{"formula": "the gas-phase dissociative electron attachment e⁻ + WCl5(NH2) → WCl5⁻ + NH2", "xc": "CCSD(T)//ωB97X-D3(BJ)", "remark": "not checked against measurements; some of this molecule's thresholds have a large triples correction", "thermochemical threshold E_th(0 K) [eV]": -1.11}